First-principles data

Ag5Al7 (Pm) / r2SCAN / density of states within about 0.4 eV of the Fermi level: 0.277 states/eV per atom
Al2Ga2Rh3 (R-3m), Sn on the Al site, site fraction 1/8 / r²SCAN+SOC / density of states within about 0.4 eV of the Fermi level: 0.387 states/eV per atom
ZrSHBr (R3m), sheet, 1 layer / r²SCAN+D3(BJ) (remark: doubtful) / ionization energy: 7.01 eV
CuMnTi4 (P4/mmm), Zr on the Ti site (13-fold site), site fraction 1/16 / HSE06 / substitution energy: 0.54 eV